First-principles data

According to r²SCAN, Ba4 C3 Cs3 F5 O9 (No. 186) has a frequency of the strongest Raman-active phonon of 1067 cm-1, a percent area of the most intense Raman band of 21, an absolute Raman scattering efficiency of the strongest line of 18 ×10⁻⁹ per cm per sr, a total Raman scattering efficiency S of 84 ×10⁻⁹ per cm per sr and an orientationally averaged clamped-ion permittivity of 2.54.
At the r²SCAN level, Ag1 Ga1 S3 Zn1 (No. 8) shows a frequency of the strongest Raman-active phonon of 240 cm-1, a percent area of the most intense Raman band of 25, an absolute Raman scattering efficiency of the strongest line of 590 ×10⁻⁹ per cm per sr, a total Raman scattering efficiency S of 2300 ×10⁻⁹ per cm per sr and an orientationally averaged clamped-ion permittivity of 6.04.
According to r²SCAN, Ag3SF (R3) has a frequency of the strongest Raman-active phonon of 58 cm-1, a percent area of the most intense Raman band of 22, an absolute Raman scattering efficiency of the strongest line of 1700 ×10⁻⁹ per cm per sr, a total Raman scattering efficiency S of 7900 ×10⁻⁹ per cm per sr and an orientationally averaged clamped-ion permittivity of 6.49.
At the r²SCAN level, F2 O12 Sr3 Ta4 (No. 166) shows a frequency of the strongest Raman-active phonon of 517 cm-1, a percent area of the most intense Raman band of 34, an absolute Raman scattering efficiency of the strongest line of 78 ×10⁻⁹ per cm per sr, a total Raman scattering efficiency S of 230 ×10⁻⁹ per cm per sr and an orientationally averaged clamped-ion permittivity of 4.17.